Computed values

A neutral Hf vacancy in a sheet of HfZrS2Te2 (36-atom cell, from the pure elements) was studied in GGA-PBEsol, where its formation energy E_f equals 5.7 eV.

Al₂SiTe(110) surface (space group I4̄2d) (d_slab = 18.9 Å) was studied in r2SCAN+SOC (remark: doubtful: it includes the strain energy of another functional's geometry), where its specific surface energy equals 0.7 J/m2.